| Compound | Symmetry | Case | Theory | Result |
|---|---|---|---|---|
| Ti6CoCu | I4/mmm | (100) surface, 10.5 Å film | r2SCAN | N(E) within ~0.2 eV of EF 1.122 states/eV per atom |
| (100)-oriented IrRuSrSi₂ surface | I4̄m2, tetragonal | 12.5 Å thick film | MACE-MPA-0 (machine-learned potential) | surface energy 1.60 J m⁻² |